{"formula": "α-cristobalite SiO2(101) surface with 4.9 single silanol groups per nm²", "case": "F atom (in ClF2; bonded to Cl; F-Cl 1.64 Å) of reacted ClF3 (split into ClF2HO (with OH from the slab, with no bond to the surface) and F (on Si)), coverage 0.61 per nm²", "xc": "r2SCAN ΔSCF on r2SCAN+rVV10 geometries", "remark": "not checked against measurements; other products may be lower", "initial-state F 1s core-level shift vs. F bonded to Cl in gas-phase ClF3, averaged over 3 such atoms [eV]": 0.18}
{"formula": "hydroxyl-terminated hexagonal La2O3(0001) with a surface OH density of 10.0 nm⁻²", "case": "F atom (bonded to Mo, and to 2 La of the surface) of intact adsorbed MoF6, coverage 0.83 per nm²", "xc": "r2SCAN ΔSCF on r2SCAN+rVV10 geometries", "remark": "not checked against measurements; one of several forms of this termination; the surface is metastable, as it has a lower form; a bond of the surface opens", "F 1s binding-energy shift excluding final-state relaxation, relative to F bound to Mo in gaseous MoF6 [eV]": -3.77}
{"formula": "bare (-111) surface of monoclinic HfO2", "case": "F atom (in F4W; bonded to W; F-W 1.85 Å) of the adsorbed product of the step WF5* → WF4* + F* (earlier: WF6 dissociates at its bond to F), coverage 0.76 per nm²", "xc": "r2SCAN ΔSCF on r2SCAN+rVV10 geometries", "remark": "not checked against measurements; the product may have lower forms", "F 1s binding-energy shift excluding final-state relaxation, relative to F bound to W in gaseous WF6 [eV]": -1.55}
{"formula": "bare AlN(10-10)", "case": "F atom (in F4Mo; bonded to Mo) of reacted MoF6 (split into F4Mo (on Al and N) and 2 × F (on Al)), coverage 1.08 per nm²", "xc": "r2SCAN ΔSCF on r2SCAN+rVV10 geometries", "remark": "not checked against measurements; other products may be lower", "F 1s binding-energy shift excluding final-state relaxation, relative to F bound to Mo in gaseous MoF6 [eV]": -1.34}